monoclinic FrAg2CuSe2 [No. 12], Ca_Ag defect, 1/8 substitution | PBEsol (remark: doubtful: the moment doesn't fit the electron count, so bands are partly filled on this k-mesh) | net magnetic moment of the simulation cell (spin only) 0.667 Bohr magnetons | maximum local spin moment 0.095 Bohr magnetons
rhombohedral Sr3NiPtO6 [No. 167], V_Sr⁰ defect, supercell size: 44 atoms | PBE0-1/3 | net magnetic moment of the simulation cell (spin only) 8 Bohr magnetons | maximum local spin moment 2.124 Bohr magnetons
orthorhombic CdP2 [No. 33], Li_Cd defect, 1/8 substitution | DD-PBE0 (remark: doubtful) | net magnetic moment of the simulation cell (spin only) 0.000 Bohr magnetons | maximum local spin moment 0.000 Bohr magnetons
tetragonal Rb2CuF5 [No. 123], V_F⁰ defect (5-fold site), supercell size: 32 atoms | PBEsol | net magnetic moment of the simulation cell (spin only) 1 Bohr magnetons | maximum local spin moment 0.938 Bohr magnetons
orthorhombic MgSe [No. 59], Ag_Mg defect (site 2 of 2), 1/24 substitution | TM | net magnetic moment of the simulation cell (spin only) 1.004 Bohr magnetons | maximum local spin moment 0.196 Bohr magnetons
hexagonal CsMnBr3 [No. 194], V_Br⁰ defect, supercell size: 30 atoms | PBEsol (remark: not the ground state) | net magnetic moment of the simulation cell (spin only) 29 Bohr magnetons | maximum local spin moment 4.344 Bohr magnetons
monoclinic BaMg2Sb2 [No. 15], Se_Sb defect, 1/16 substitution | r²SCAN (remark: doubtful) | net magnetic moment of the simulation cell (spin only) 0.995 Bohr magnetons
tetragonal TiSiC2 [No. 115], V_Si⁰ defect, supercell size: 32 atoms | MS-PBEl (remark: doubtful: the moment doesn't fit the electron count, so bands are partly filled on this k-mesh) | net magnetic moment of the simulation cell (spin only) 2.666 Bohr magnetons | maximum local spin moment 0.230 Bohr magnetons